Formula & Space group & System & Method & Result \\
\hline
Ba8Bi5Se & I-4 & neutral Ba interstitial, 28-atom cell & HLE17 & density of states within about 0.4 eV of the Fermi energy 0.021 states/eV per atom \\
Cs$_2$PbS$_4$Zn$_2$ & C2/m & (010) face, film thickness 4.0 Å & DFT-PBEsol & ionization potential (IP) 4.49 eV \\